When (Zn + W)-doped rutile TiO2 (16-f.u. cell, Ti sites substituted with 1 Zn and 1 W) (most stable configuration found, relaxed to zero stress, Fmm2, undistorted rutile cell axes a ≤ b) is calculated with r²SCAN+rVV10 (remark: this method missed its lab check; undoped rutile TiO2 comes out much too soft), the a-axis soft-mode frequency is 43 cm^-1, the frequency of the b-polarised soft phonon is 43 cm^-1, the frequency of the c-polarised soft phonon is 57 cm^-1, the soft-mode dielectric strength normalised to the sum over all polar phonons (E ∥ a) is 0.32, the soft-mode share of the b-axis lattice permittivity is 0.32 and the relative weight of the soft mode in the phonon part of the permittivity (E ∥ c) is 0.46. We ran HISS on a Si vacancy near the interface of SiO2 on 4H-SiC(1-100) (3.7 Å into the 4H-SiC from interface 1, at a site bonded to 4 C, Fermi level at the VBM of 4H-SiC, against Si) (remark: one site in one model; the defect moves or rebonds away from this site; not checked against measurements) and found that its E_f (q = +2) is 4.28 eV, its E_f (q = +1) is 5.64 eV and its E_f (q = 0) is 7.92 eV. We ran DD-RSH-CAM on interstitial Pd in ZrSiO4 [I41/amd] (remark: a further charge may be stable; a lower state may be missing; the carriers may be the host's own; a charge may not be stable; this method missed its lab check) and found that its lowest stable charge state q is -3 e. We ran r²SCAN with half a core hole on an O atom (neighbours Ga at 1.83 Å (which has 4 O), Ga at 1.87 Å (4 O), Ga at 2.18 Å (6 O); 2.01 Å from the defect) at an O vacancy (charge +2; the missing O was bonded to 2 Ga and 1 Zn; nearest metals Zn at 1.6 Å, Ga at 2.2 Å, Ga at 2.6 Å, Zn at 3.2 Å and Ga at 3.3 Å) in amorphous oxide of Ga and Zn in the atomic ratio 1:1 (broadening = 1 eV, energy calibrated to expt. ZnO peak) (remark: not checked against measurements; a learned potential made the glass; includes a lasting rearrangement of the glass) and found that its O K-edge absorption cross section at the 1st of 2 peaks is 0.98 Mb and its σ_peak (O K-edge, 2nd of 2 peaks) is 1.24 Mb.